Task: estimate the TM result for rhombohedral perovskite CuLaO3 (-1.5% isotropic strain within the (10-10) plane).
Answer: mean density of states in a window of roughly ±0.2 eV centred on E_F 0.265 states/eV per atom